Cr-Pd compound CrPd [P4/mmm] by SOGGA -> heat of formation 0.10 eV atom⁻¹
Sr-Ni-Pt-In compound Sr4Ni3PtIn4 [Pm] by LDA (remark: doubtful: it includes the strain energy of another functional's geometry) -> heat of formation -0.33 eV atom⁻¹
C28H10F8Te4 [P21/c] by r2SCAN+D3(BJ)+SOC -> heat of formation -0.19 eV atom⁻¹
Mn3Fe3PtCo [P4mm] by r2SCAN -> heat of formation -0.05 eV atom⁻¹
CuGaOTe [P4/nmm] by BEEF-vdW -> heat of formation -0.57 eV atom⁻¹
Ta-W-Mo compound TaW2Mo8 [C2/m] by LDA (remark: doubtful: it includes the strain energy of another functional's geometry) -> heat of formation -0.04 eV atom⁻¹
SmAuO2 [R-3m] by PBEsol -> heat of formation -2.05 eV atom⁻¹
Pd3NiSn2Sb6 (palladium nickel tin antimonide) [R-3] by AM05 (remark: doubtful: it includes the strain energy of another functional's geometry) -> heat of formation -0.30 eV atom⁻¹
potassium acid carbonate [P-1] by MACE-MPA-0 (machine-learned potential) -> heat of formation -1.72 eV atom⁻¹
Be2Ge [Fm-3m] by rSCAN (remark: doubtful: it includes the strain energy of another functional's geometry) -> heat of formation 0.22 eV atom⁻¹
Y-Co-Ga compound Y4Co4Ga [C2/m] by MS-PBEl -> heat of formation -0.24 eV atom⁻¹
Zr3Ni4Ge2Si2 [Immm] by r2SCAN -> heat of formation -0.87 eV atom⁻¹
BaSbO3 [C2/m] by HSE06 -> heat of formation -2.08 eV atom⁻¹
CuAgZnSiSe2Te2 [C2] by r2SCAN -> heat of formation -0.31 eV atom⁻¹
Co-Rh-Ni compound Co4RhNi [P-6m2] by PBEsol -> heat of formation 0.05 eV atom⁻¹
ordered SnS0.2Te0.8 [R-3m] by PBEsol -> heat of formation -0.31 eV atom⁻¹
SrLaAu4Sn4 [P4mm] by r2SCAN -> heat of formation -0.63 eV atom⁻¹
Na2LiCu3C6 (sodium lithium copper carbide) [R32] by r2SCAN -> heat of formation 0.24 eV atom⁻¹
NaLi2Rh3Se6 (sodium lithium rhodium selenide) [R-3] by optB88-vdW (remark: doubtful: it includes the strain energy of another functional's geometry) -> heat of formation -0.73 eV atom⁻¹
wurtz-stannite CZGeSe by HSE06 -> heat of formation -0.50 eV atom⁻¹
Mn2FeGaN (manganese iron gallium nitride) [P4/mmm] by PET-OMat-S (machine-learned potential) (remark: doubtful: it relaxed to a cell whose proportions differ from the given one's by over 8%) -> heat of formation -0.29 eV atom⁻¹
Hf6ZrTiAs2 (hafnium zirconium titanium arsenide) [P4/mmm] by PBEsol -> heat of formation 0.14 eV atom⁻¹
Pb2ZnHgTe4 (lead zinc mercury telluride) [P2/m] by PBEsol -> heat of formation -0.20 eV atom⁻¹
Zr2SnSSe5 [Cm] by r2SCAN+D3(BJ) -> heat of formation -1.18 eV atom⁻¹